tetragonal AsGa$_3$P$_2$ (space group I-4m2); MACE-MPA-0 (machine-learned potential); mean atomic volume: 21.8 Å³ per atom
trigonal Ag$_2$Au (space group P-3m1); EAM (force field); mean atomic volume: 16.9 Å³ per atom
orthorhombic Ba$_2$PtSr$_3$ (space group Immm); r2SCAN meta-GGA; density of states within about 0.4 eV of the Fermi energy: 0.943 states/eV per atom
hexagonal AsBa$_2$BiCu$_2$ (space group P-6m2), periodic 1/1 multilayer; r2SCAN meta-GGA; heat of formation: -0.76 eV atom⁻¹
CdSbP (space group R3m); AM05; density of states within about 0.4 eV of the Fermi energy: 0.360 states/eV per atom
W2IrPt (space group Pmm2), 3 + 3 superlattice; SevenNet-0 (machine-learned potential); heat of formation: -0.38 eV atom⁻¹
Nb5Ag (space group Cmmm); PET-MAD-S 1.6 (machine-learned potential); B$_0$: 141 GPa
tetragonal Ba$_2$KP$_2$Rb (space group P-4m2), periodic 1/1 multilayer; MS2 (remark: doubtful: it includes the strain energy of another functional's geometry); heat of formation: -0.73 eV atom⁻¹
trigonal Cu$_4$LaLi$_2$P$_4$Y (space group P-3m1), periodic 2/2 multilayer; AM05; heat of formation: -0.83 eV atom⁻¹
orthorhombic CdCsMgRbSb$_2$ (space group Pmm2), periodic 1/1 multilayer; r2SCAN+rVV10; mean atomic volume: 34.9 Å³ per atom
cubic GaLiNiRu (space group F-43m); SevenNet-l3i5 (machine-learned potential); polycrystalline shear modulus in the Voigt-Reuss-Hill approximation: 42.10 GPa; modulus of elasticity (Hill average): 116.5 GPa; second-order elastic constant C$_{11}$: 196.5 GPa; second-order elastic constant C$_{12}$: 152.6 GPa; second-order elastic constant C$_{44}$: 64.99 GPa; highest Γ-point phonon frequency of the simulation cell: 429.5 1/cm
Mo3W3Ge2 (space group R-3), 2 + 2 superlattice; PBEsol+DMFT; largest local d moment surviving at long times in the paramagnet: 0.000 Bohr magnetons; largest instantaneous d-shell magnetic moment: 1.738 Bohr magnetons; quasiparticle mass renormalisation: 1.054